| Formula | System | Theory | Remark | Result |
|---|---|---|---|---|
| low-density amorphous structure of InGaZnO4 at 4.75 grams per cubic centimetre | O atom (bonded to 1 In and 2 Ga at 1.82 to 2.10 Å) (the higher in coupling of 2 such), quenched sample no. 4, free of defects | HSE06 on r2SCAN geometries | such values missed their lab check; a learned potential made the glass | oxygen-17 quadrupolar coupling C_Q 5.63 MHz |
| amorphous indium gallium zinc oxide with an atomic ratio of In:Ga:Zn = 10:1:1 | O atom (bonded to 3 In and 1 Zn; 2.90 Å from the defect) at interstitial H (charge +1; as a hydroxyl; nearest metals Zn at 2.2 Å, In at 2.6 Å, In at 2.7 Å, In at 2.8 Å and In at 2.9 Å) | LAK on r2SCAN geometries | such values missed their lab check; a learned potential made the glass; the sign means little, as η is near 1 | oxygen-17 quadrupolar coupling C_Q -0.79 MHz |
| amorphous In-Ga-O with In:Ga = 3:1 | O atom (bonded to 4 In; 2.97 Å from the defect) at an O vacancy holding one H (charge +1; as H on metal; the missing O was bonded to 2 In and 2 Ga; nearest metals Ga at 2.0 Å, In at 2.1 Å, Ga at 2.3 Å, In at 2.7 Å and Ga at 3.3 Å) | LAK on r2SCAN geometries | such values missed their lab check; a learned potential made the glass | oxygen-17 quadrupolar coupling C_Q -1.36 MHz |
| amorphous In-Ga-O with In:Ga = 1:1 | O atom (bonded to 1 In and 2 Ga; 3.42 Å from the defect) at an O vacancy (charge +2; the missing O was bonded to 3 In and 1 Ga; nearest metals Ga at 2.0 Å, In at 2.3 Å, In at 2.5 Å, In at 2.7 Å and In at 3.3 Å) | LAK on r2SCAN geometries | such values missed their lab check; a learned potential made the glass | oxygen-17 quadrupolar coupling C_Q 5.02 MHz |
| amorphous indium gallium zinc oxide with an atomic ratio of In:Ga:Zn = 5:1:6 | O atom (bonded to 2 In and 1 Zn; 2.86 Å from the defect) at interstitial H (charge +1; as a hydroxyl; nearest metals Zn at 2.3 Å, Zn at 2.5 Å, In at 2.5 Å, In at 2.7 Å and In at 2.9 Å) | HSE06 on r2SCAN geometries | such values missed their lab check; a learned potential made the glass | oxygen-17 quadrupolar coupling C_Q 4.97 MHz |
| amorphous indium gallium zinc oxide with an atomic ratio of In:Ga:Zn = 3:1:1 | O atom (bonded to 2 In, 1 Ga and 1 Zn; 3.64 Å from the defect) at an O vacancy (charge +2; the missing O was bonded to 2 In, 1 Ga and 1 Zn; nearest metals Zn at 2.1 Å, In at 2.5 Å, In at 2.5 Å, Ga at 2.7 Å and In at 3.5 Å) | r2SCAN meta-GGA | such values missed their lab check; a learned potential made the glass; includes a lasting rearrangement of the glass | oxygen-17 quadrupolar coupling C_Q -3.05 MHz; electric field gradient asymmetry parameter 0.76 |
| amorphous indium gallium zinc oxide with an atomic ratio of In:Ga:Zn = 5:1:3 | O atom (bonded to 3 In and 1 Ga; 3.70 Å from the defect) at interstitial H (charge -1; as H on metal; nearest metals In at 1.9 Å, In at 1.9 Å, In at 2.5 Å, In at 2.8 Å and Zn at 3.3 Å) | LAK on r2SCAN geometries | such values missed their lab check; a learned potential made the glass; usually not the lowest form at this charge | oxygen-17 quadrupolar coupling C_Q 2.64 MHz |
| amorphous indium gallium zinc oxide with an atomic ratio of In:Ga:Zn = 2:1:1 | O atom (bonded to 3 In and 1 Ga at 2.10 to 2.25 Å), quenched sample no. 2, free of defects | r2SCAN meta-GGA | such values missed their lab check; a learned potential made the glass | oxygen-17 quadrupolar coupling C_Q 1.89 MHz; electric field gradient asymmetry parameter 0.76 |